DFT results

compound	case	functional	remark	result
Ru (0001), bare	reaction [C2F3O2]* + Hf(NMe2)4 → NMe2* + [C2F3O2]Hf(NMe2)3* (Hf(NMe2)4 = tetrakis(dimethylamido)hafnium) at a full inhibitor layer of CF3COOH (bound by CF3COOH → C2O2F3* + ½ H2; 6.3 per nm²), less one molecule per cell,, 1.57 nm² of surface per supercell	r2SCAN+rVV10	not checked against measurements; from a constrained structure, not a true saddle	transition-state energy (relative to the separated reactants) 0.52 eV
a-SiO2 with an OH site density of 4.1 sites/nm²	reaction O-[C3H9Si]* + SiH(NMe2)3 → O-SiH(NMe2)2* + [C3H9Si]NMe2 (SiH(NMe2)3 = tris(dimethylamino)silane) at a full inhibitor layer of (dimethylamino)trimethylsilane (bound by SiMe3(NMe2) + H* → SiC3H9* + C2H7N; 2.8 per nm²), 1.45 nm² of surface per supercell	r2SCAN+rVV10	not checked against measurements; one patch of a glass that a learned potential made; the slab has a lower form	transition-state energy (relative to the separated reactants) 2.10 eV; activation barrier (from the adsorbed state) 2.73 eV; reaction energy (from the separated reactants to the adsorbed products) 1.51 eV; reaction energy (from the separated reactants to the separated products) -0.03 eV
bare W(110)	reaction LaCp3 → C15H14La* + H* (by C-H scission; LaCp3 = tris(cyclopentadienyl)lanthanum), 1.13 nm² cell	rev-vdW-DF2//r2SCAN+rVV10	r2SCAN+rVV10 missed its lab check on barriers; crowded by its periodic images	transition-state energy (relative to the separated reactants) -2.95 eV
β-phase Si3N4(0001) covered by 6.0 OH and 6.0 NH per nm²	reaction Ru(tmm)(CO)3 → Ru(tmm)(CO)2* + CO (Ru(tmm)(CO)3 = tricarbonyl(trimethylenemethane)ruthenium) at a full inhibitor layer of bis(dimethylamino)dimethylsilane (bound by SiMe2(NMe2)2 + H* → SiC4H12N* + C2H7N; 2.0 per nm²), less one molecule per cell,, 1.50 nm² of surface per supercell	rev-vdW-DF2//r2SCAN+rVV10	not checked against measurements; the reference layer relaxed to a lower form; the slab has a lower form	transition-state energy (relative to the separated reactants) 1.08 eV; activation barrier (from the adsorbed state) 1.73 eV; shift of the transition-state energy by the inhibitor (inhibited less uninhibited surface, each at its best site) -0.14 eV; reaction energy (from the separated reactants to the adsorbed products) 0.82 eV; reaction energy (from the separated reactants to the separated products) 0.83 eV